First-principles data

Task: estimate the the study of doping limits (r2SCAN, against HSE06's band edges) result for Nb$_3$TiO$_6$ (R$\bar{3}$).
Answer: p-type doping limit relative to the valence band maximum -0.13 eV and n-type doping limit below the conduction band minimum -0.37 eV

Q: What does the study of doping limits (r2SCAN, against HSE06's band edges) give for LaKSiO$_4$ (Pnma)?
A: The p-type doping limit relative to the valence band maximum is 1.52 eV and the n-type doping limit below the conduction band minimum is 0.10 eV.

Q: What does the study of doping limits (r2SCAN+rVV10, against HSE06's band edges) give for TlPO4 (I41/amd)?
A: The p-type doping limit relative to the valence band maximum is 0.74 eV and the n-type doping limit below the conduction band minimum is -0.30 eV.

Task: estimate the the study of doping limits (r2SCAN, against HSE06's band edges) result for AgMgZnAlO₄ (#7).
Answer: p-type doping limit relative to the valence band maximum 0.94 eV, n-type doping limit below the conduction band minimum 0.52 eV and lesser of the p-type doping limit above E$_V$ and the n-type doping limit below E$_C$ 0.52 eV

Task: estimate the the study of doping limits (r2SCAN+rVV10, against HSE06's band edges) result for chalcopyrite-ordered GaSb$_{0.5}$As$_{0.5}$.
Answer: p-type doping limit relative to the valence band maximum -0.86 eV and n-type doping limit below the conduction band minimum -0.18 eV

Task: estimate the the study of doping limits (r2SCAN, against HSE06's band edges) result for defect chalcopyrite zinc aluminum telluride.
Answer: p-type doping limit relative to the valence band maximum 0.53 eV, n-type doping limit below the conduction band minimum 0.64 eV and lesser of the p-type doping limit above E$_V$ and the n-type doping limit below E$_C$ 0.53 eV

Task: estimate the the study of doping limits (r2SCAN+rVV10, against HSE06's band edges) result for HgK$_2$SiTe$_4$ (I$\bar{4}$2m).
Answer: p-type doping limit relative to the valence band maximum 0.32 eV and n-type doping limit below the conduction band minimum -0.06 eV

Task: estimate the the study of doping limits (r2SCAN, against HSE06's band edges) result for Sb$_2$O$_5$ (antimony pentoxide) (C2/c).
Answer: p-type doping limit relative to the valence band maximum 1.24 eV and n-type doping limit below the conduction band minimum -1.49 eV

Q: What does the study of doping limits (r2SCAN, against HSE06's band edges) give for ordered Ge$_{0.1}$Si$_{0.9}$ (R3m)?
A: The p-type doping limit relative to the valence band maximum is -1.37 eV and the n-type doping limit below the conduction band minimum is -1.52 eV.

Q: What does the study of doping limits (r2SCAN, against HSE06's band edges) give for RhBiS (P2$_1$3)?
A: The p-type doping limit relative to the valence band maximum is -0.67 eV and the n-type doping limit below the conduction band minimum is -0.50 eV.

Task: estimate the the study of doping limits (r2SCAN, against HSE06's band edges) result for OsNbSb (F$\bar{4}$3m).
Answer: p-type doping limit relative to the valence band maximum -0.26 eV and n-type doping limit below the conduction band minimum -0.48 eV

Q: What does the study of doping limits (r2SCAN+rVV10, against HSE06's band edges) give for SnSi5 (C2/m)?
A: The p-type doping limit relative to the valence band maximum is -0.60 eV and the n-type doping limit below the conduction band minimum is -0.75 eV.

Q: What does the study of doping limits (r2SCAN, against HSE06's band edges) give for monoclinic gallium(III) sulfide (Cc)?
A: The p-type doping limit relative to the valence band maximum is 0.35 eV, the n-type doping limit below the conduction band minimum is 0.17 eV and the max(n-type doping limit below CBM, p-type doping limit above VBM) is 0.35 eV.

Q: What does the study of doping limits (r2SCAN, against HSE06's band edges) give for chalcopyrite CdGeAs2 (I-42d)?
A: The p-type doping limit relative to the valence band maximum is -0.30 eV and the n-type doping limit below the conduction band minimum is -0.61 eV.

Task: estimate the the study of doping limits (r2SCAN+rVV10, against HSE06's band edges) result for rhombohedral indium monoselenide.
Answer: p-type doping limit relative to the valence band maximum -0.38 eV and n-type doping limit below the conduction band minimum -0.69 eV

Task: estimate the the study of doping limits (r2SCAN+rVV10, against HSE06's band edges) result for ordered Sn$_{0.5}$Ge$_{0.5}$Te (Pmn2$_1$).
Answer: p-type doping limit relative to the valence band maximum -0.54 eV and n-type doping limit below the conduction band minimum 0.16 eV